Computed values

Q: What does PBEsol give for the neutral Ti self-interstitial (Ti_i) in Ti3Ta3Al2C4 in P-3m1 (cell size N_atoms = 48)?
A: The largest shift of a host atom is 1.748 Å.

Q: What does r2SCAN give for the neutral Cl self-interstitial (Cl_i) in LaBi2O4Cl in P4/mmm (cell size N_atoms = 32)?
A: The largest shift of a host atom is 0.155 Å.

Task: estimate the PBE result for a neutral H interstitial defect (H_i) in L12 Ni3Si (cell size N_atoms = 32).
Answer: largest shift of a host atom 0.027 Å

Q: What does PBEsol give for a neutral Cu interstitial defect (Cu_i) in Sn5Si in P-3m1 (cell size N_atoms = 36)?
A: The largest shift of a host atom is 0.133 Å.

Task: estimate the PBEsol result for a neutral N interstitial in GaAlNP in Pmm2 (32-atom cell).
Answer: largest shift of a host atom 0.773 Å

Q: What does PBE give for a neutral vacant O site (Va_O) (next to 1 Hf and 1 Zr) in Hf3ZrO8 in I-42m (cell size N_atoms = 24)?
A: The largest shift of a host atom is 0.262 Å.

Q: What does PBEsol give for a neutral vacant C site (Va_C) (next to 1 C) in Si3C5 in P-43m (cell size N_atoms = 32)?
A: The largest shift of a host atom is 0.437 Å.

Task: estimate the PBE result for a neutral Ga interstitial in LiGaS2 in R3m (28-atom cell).
Answer: largest shift of a host atom 0.572 Å